formula & symmetry & method & result & lab value \\
\hline
MgFe$_2$Rh$_3$ & P4/mmm & r2SCAN meta-GGA & ΔE$_f$ -0.37 eV per atom & - \\
VCoSi & P21/m & r2SCAN meta-GGA & theoretical band-gap energy 0.00 eV & - \\
Co3Rh2Ir4 & C2/m & r2SCAN meta-GGA & ρλ product along the least favorable axis 11.4 ×10⁻¹⁶ Ω m²; transport spin polarisation -9 % & - \\
LiRh2Ge & Fm-3m & r2SCAN meta-GGA & number of 4d electrons per rhodium atom in filled states 8.5; mean energy of the filled rhodium 4d states measured from the Fermi level -2.46 eV; number of 4s electrons per germanium atom in filled states 1.3; mean energy of the filled germanium 4s states measured from the Fermi level -9.64 eV; number of 4p electrons per germanium atom in filled states 2.8; mean energy of the filled germanium 4p states measured from the Fermi level -4.17 eV & - \\
La2P4O13 & C2/c & r2SCAN meta-GGA & EFG tensor eigenvalue V$_{zz}$ for La -6.75 ×10²¹ V/m²; electric field gradient asymmetry η at the lanthanum nucleus 0.56; magnitude of the La quadrupole coupling constant 33.6 MHz; highest pure quadrupole resonance frequency of lanthanum 6.97 MHz & - \\
A-site-ordered perovskite PrCu3Ru4O12 & - & r2SCAN+U & imaginary part of the interband dielectric function at 0.5 eV 28; imaginary part of the interband dielectric function at 0.75 eV 11; imaginary part of the interband dielectric function at 1 eV 6.1; imaginary part of the interband dielectric function at 1.25 eV 3.4; imaginary part of the interband dielectric function at 1.5 eV 4.5; imaginary part of the interband dielectric function at 2 eV 2.6 & - \\
Zn2MnBr6 & Ibam & HSE06 hybrid DFT & theoretical band-gap energy 4.59 eV & - \\
CaCu$_4$Zn$_4$ & I4/m & r2SCAN meta-GGA & magnitude of the Cu quadrupole coupling constant 13.3 MHz; highest pure quadrupole resonance frequency of copper 6.87 MHz; EFG tensor eigenvalue V$_{zz}$ for Zn 7.91 ×10²¹ V/m²; electric field gradient asymmetry η at the zinc nucleus 0.08; magnitude of the Zn quadrupole coupling constant 23.3 MHz; highest pure quadrupole resonance frequency of zinc 6.99 MHz & - \\
ordered PdGa$_{0.5}$Al$_{0.5}$ & P2$_1$ & r2SCAN meta-GGA & 4d-projected local density of states at the Fermi level per eV per palladium atom 0.15; 4s-projected local density of states at the Fermi level per eV per gallium atom 0.060; 4p-projected local density of states at the Fermi level per eV per gallium atom 0.26; 3p-projected local density of states at the Fermi level per eV per aluminum atom 0.24 & - \\
Fe4OF7 & P21 & r2SCAN+U & ΔE$_f$ -2.40 eV per atom & - \\
manganese(II) metavanadate & P-31m & r2SCAN+U & ΔE$_f$ -2.26 eV per atom & MnV2O6 (C2/m): formation enthalpy = -477.9 kcal/mol (298 K, calorimetry) \\
manganese monoboride & I4$_1$/amd & r2SCAN meta-GGA & average interband ε₂ between 800 and 2500 nm 35 & - \\